First-principles data

1. NaYP2O7 (sodium yttrium pyrophosphate) (P21, No. 4), substitutional calcium impurity at the sodium site (Ca_Na), substituted fraction x = 1/4: DFT-PBEsol unit cell dimension a 7.101 angstrom, lattice parameter b 5.367 angstrom, unit cell dimension c 8.732 angstrom, mean dopant–neighbour distance over the 6 closest atoms 2.441 angstrom, relative change in volume per atom 0.647 %
2. Nb4Mo3Fe (Pmmm, No. 47): DFT-PBEsol unit cell dimension a 3.164 angstrom, lattice parameter b 4.467 angstrom, unit cell dimension c 8.889 angstrom, calculated density 9.455 g/cm3, mean nearest-neighbour distance 2.691 angstrom, mean interatomic distance between iron and its 8 nearest neighbouring atoms 2.704 angstrom
3. W3MoS7Te (P3m1, No. 156), substitutional arsenic impurity at the sulfur site (As_S) (site 2 of 7), substituted fraction x = 1/28: rVV10 unit cell dimension a 3.268 angstrom, unit cell dimension c 25.28 angstrom, mean dopant–neighbour distance over the 3 closest atoms 2.576 angstrom, relative change in volume per atom 0.162 %
4. TiMo3S5Se3 (Cm), Sb substituting for Se (site 2 of 3), 1 in 6: r2SCAN+rVV10 unit cell dimension a 25.49 angstrom, lattice parameter b 3.267 angstrom, unit cell dimension c 5.698 angstrom, mean dopant–neighbour distance over the 3 closest atoms 2.778 angstrom, relative change in volume per atom 0.480 %
5. Pt11Al5 (P2/m, No. 10): DFT-r2SCAN unit cell dimension a 5.471 angstrom, lattice parameter b 3.912 angstrom, unit cell dimension c 10.95 angstrom
6. W2V2S5Te3 (Pm, No. 6): r2SCAN+D3(BJ) unit cell dimension a 5.707 angstrom, lattice parameter b 3.287 angstrom, unit cell dimension c 13.28 angstrom
7. Ba2ZrRuO6 (I4/mmm, No. 139), substitutional hydrogen impurity at the oxygen site (H_O), substituted fraction x = 1/18: DFT-r2SCAN unit cell dimension a 5.803 angstrom, unit cell dimension c 8.201 angstrom, mean dopant–neighbour distance over the 2 closest atoms 2.073 angstrom, relative change in volume per atom 0.345 %
8. La3Y2ScTe6 (P-1): DFT-r2SCAN unit cell dimension a 4.414 angstrom, lattice parameter b 8.948 angstrom, unit cell dimension c 9.976 angstrom
9. In4Se3S (P-6m2), As substituting for Se (site 2 of 3), 1 in 18: r2SCAN+D3(BJ) unit cell dimension a 4.004 angstrom, unit cell dimension c 33.17 angstrom, mean dopant–neighbour distance over the 3 closest atoms 2.572 angstrom, relative change in volume per atom -0.231 %
10. ilmenite-type zinc metastannate (R-3, No. 148), substitutional tantalum impurity at the zinc site (Ta_Zn), substituted fraction x = 1/8: DFT-r2SCAN unit cell dimension a 5.362 angstrom, unit cell dimension c 14.30 angstrom, mean dopant–neighbour distance over the 6 closest atoms 2.005 angstrom, relative change in volume per atom 4.153 %
11. Sc5HfZn6 (Cmmm, No. 65): DFT-r2SCAN unit cell dimension a 4.693 angstrom, lattice parameter b 14.12 angstrom, unit cell dimension c 6.635 angstrom, calculated density 6.011 g/cm3, mean nearest-neighbour distance 2.862 angstrom, closest atom–atom distance 2.848 angstrom
12. CoNiCu2 (R-3m, No. 166): DFT-PBEsol unit cell dimension a 2.467 angstrom, unit cell dimension c 24.62 angstrom, calculated density 9.394 g/cm3, mean nearest-neighbour distance 2.467 angstrom, closest atom–atom distance 2.467 angstrom